DFT results

According to HSE06, S incorporated on the Br sublattice in rock-salt RbBr in Fm-3m, #225 (on 1 of 16 sublattice sites) (remark: doubtful: the cells may be in different spin or electronic states, so their differences needn't come from the stated change) has a theoretical largest energy gap near the Fermi level of 2.620 eV and a theoretical highest occupied to lowest unoccupied eigenvalue gap of 1.953 eV. In the lab, undoped RbBr (rocksalt, Fm-3m) shows a band gap of 7.4 eV.

According to PBEsol, P incorporated on the S sublattice (next to 2 S) in TlKS3 in Cc, #9 (on 1 of 24 sublattice sites) (remark: doubtful) has a theoretical largest energy gap near the Fermi level of 0.245 eV.

At the r²SCAN level, AlCa3Na3P4 in P6_3mc, #186 shows a theoretical largest energy gap near the Fermi level of 1.547 eV and a theoretical highest occupied to lowest unoccupied eigenvalue gap of 1.547 eV.

At the HSEsol level, Cu2Te2O5Cl2 in P-4, #81 (remark: not the ground state; doubtful) shows a theoretical largest energy gap near the Fermi level of 2.985 eV.

According to PBE0, ordered GaP0.75Sb0.25 in I-42m, #121 has a theoretical largest energy gap near the Fermi level of 2.278 eV and a theoretical highest occupied to lowest unoccupied eigenvalue gap of 2.278 eV.

At the PBE0 level, ZnHg3Cd2Se6 in P3m1, #156 shows a theoretical largest energy gap near the Fermi level of 1.174 eV and a theoretical highest occupied to lowest unoccupied eigenvalue gap of 1.174 eV.

At the HSE06 level, a 2D sheet of WTe2 shows a theoretical largest energy gap near the Fermi level of 1.530 eV and a theoretical highest occupied to lowest unoccupied eigenvalue gap of 1.530 eV.

At the HSE06 level, Si incorporated on the B sublattice in AlLi2BS4 in I-4, #82 (on 1 of 8 sublattice sites) shows a theoretical largest energy gap near the Fermi level of 3.509 eV, a theoretical highest occupied to lowest unoccupied eigenvalue gap of 0.435 eV and a max. atomic spin moment ms of 0.231 μ_B.

According to r2SCAN+D3(BJ), Se substituting for I in PoSbI in C2/m (1 in 12) has a theoretical largest energy gap near the Fermi level of 0.438 eV and a theoretical highest occupied to lowest unoccupied eigenvalue gap of 0.000 eV.

According to HSE06, Se incorporated on the Te sublattice (4-fold site) in InAuTe2 in P2_1, #4 (on 1 of 16 sublattice sites) has a theoretical largest energy gap near the Fermi level of 0.721 eV and a theoretical highest occupied to lowest unoccupied eigenvalue gap of 0.721 eV.

According to HSE06, a neutral Cs monovacancy in TiCs2Sb2 in Ibam, #72 (30-atom host supercell) has a theoretical largest energy gap near the Fermi level of 0.604 eV and a theoretical highest occupied to lowest unoccupied eigenvalue gap of 0.000 eV.

According to mBJ, Ca incorporated on the Mg sublattice (site 1 of 2) in MgCsH3 in R-3m, #166 (x_Ca = 8.33%) has a theoretical largest energy gap near the Fermi level of 4.522 eV and a theoretical highest occupied to lowest unoccupied eigenvalue gap of 4.522 eV.

According to LDA, delafossite AlCuO2 in R-3m, #166 has a theoretical largest energy gap near the Fermi level of 1.998 eV and a theoretical highest occupied to lowest unoccupied eigenvalue gap of 1.998 eV.

According to HSE06, a neutral Na monovacancy (site 1 of 2) in PbSrNa2Cl6 in R3, #146 (40-atom host supercell) has a theoretical largest energy gap near the Fermi level of 5.109 eV, a theoretical highest occupied to lowest unoccupied eigenvalue gap of 0.000 eV, a total magnetic moment per cell of 1 μ_B and a max. atomic spin moment ms of 0.057 μ_B.

According to HSE06, Rb5RaK4Cu2Sb4 in Cm (far pair) has a theoretical largest energy gap near the Fermi level of 1.224 eV.

At the HISS level, S incorporated on the O sublattice (site 1 of 2) in TaInMn2O6 in R3, #146 (on 1 of 24 sublattice sites) shows a theoretical largest energy gap near the Fermi level of 3.762 eV, a theoretical highest occupied to lowest unoccupied eigenvalue gap of 3.762 eV, a total magnetic moment per cell of 0.000 μ_B and a max. atomic spin moment ms of 4.411 μ_B.

According to PBE0, a neutral Zn monovacancy (site 5 of 5) in ordered Cd0.375Zn0.625Se in Pmm2, #25 (32-atom host supercell) (remark: doubtful: the moment doesn't fit the electron count, so bands are partly filled on this k-mesh) has a theoretical largest energy gap near the Fermi level of 1.152 eV, a theoretical highest occupied to lowest unoccupied eigenvalue gap of 0.000 eV, a total magnetic moment per cell of 1 μ_B and a max. atomic spin moment ms of 0.230 μ_B.

At the TPSSh level, ErRb3P2O8 in P-3m1, #164 (remark: doubtful) shows a theoretical largest energy gap near the Fermi level of 4.002 eV.

At the r2SCAN+D3(BJ) level, a neutral In monovacancy (site 5 of 7) in In7P3As3Sb in Imm2, #44 (28-atom host supercell) shows a theoretical largest energy gap near the Fermi level of 0.385 eV and a theoretical highest occupied to lowest unoccupied eigenvalue gap of 0.000 eV.

According to HSE06, InCuSiTe4 in I-4, #82 has a theoretical largest energy gap near the Fermi level of 1.829 eV and a theoretical highest occupied to lowest unoccupied eigenvalue gap of 1.829 eV.

At the HISS level, a neutral O monovacancy (2-fold site) in Hf2BiNaO6 in R3, #146 (40-atom host supercell) shows a theoretical largest energy gap near the Fermi level of 2.437 eV and a theoretical highest occupied to lowest unoccupied eigenvalue gap of 2.437 eV.

According to MGGAC, vanadium incorporated on the Zr sublattice in Zr2N2O in Immm, #71 (with 25% vanadium and +3% equibiaxial strain parallel to (100) in the ordered crystal's frame) (remark: doubtful) has a theoretical largest energy gap near the Fermi level of 1.155 eV.

At the HSE12 level, half-Heusler TiPtGe in F-43m shows a theoretical largest energy gap near the Fermi level of 1.851 eV and a theoretical highest occupied to lowest unoccupied eigenvalue gap of 1.851 eV.

At the HSE06 level, neutral antisite P on the N sublattice in Al2Ga2NP3 in R3m, #160 (32-atom host supercell) shows a theoretical largest energy gap near the Fermi level of 0.449 eV and a theoretical highest occupied to lowest unoccupied eigenvalue gap of 0.449 eV.